Computed values

[DFT (r2SCAN)] AlRhFeHf, thin (110)-oriented layer, about 9 Å thick, with Tl for the outermost Al: electronic DOS in a window of about ±0.2 eV centered on the Fermi energy = 0.404 states/eV per atom, spin polarisation near the Fermi level = -17.03 %, max. atomic spin moment m_s = 2.198 μB